Calculated properties

Q: What does PBEsol on r2SCAN geometries give for the model's 26 Hf atoms bonded to seven O in the amorphous HfO2 in a stack of TiN(111)/amorphous HfO2/TiN(111) with an excess of 5.2 O atoms nm⁻² (remark: atoms' shifts narrowly missed their lab check; one small model of the interface; the stack has a lower, rebuilt form; the shift's zero is unsure by a few tenths of an eV; the frozen core made Hf's shifts 21% too large in test molecules)?
A: The mean initial-state Hf 4f binding-energy shift (relative to the mean line 3 to 5.5 Å from the metal in the amorphous HfO2) is 0.08 eV, the lowest initial-state Hf 4f binding-energy shift (relative to the mean line 3 to 5.5 Å from the metal in the amorphous HfO2) is -0.71 eV and the highest initial-state Hf 4f binding-energy shift (relative to the mean line 3 to 5.5 Å from the metal in the amorphous HfO2) is 0.60 eV.